Simulation summary

Calculations on an O-vacancy–2F complex near the interface of an orthorhombic HfO2(100) layer on amorphous SiO2 (offset 0.3 Å from interface no. 1 toward the interior of the orthorhombic HfO2) with TASK (remark: one site in one model; a metastable level in HSE06; involves a charge at which the stack's own anions bond to each other; the same calculation in HSE06 missed its lab check) yield a CTL (+2/+1) relative to the o-HfO2 VBM of 0.67 eV.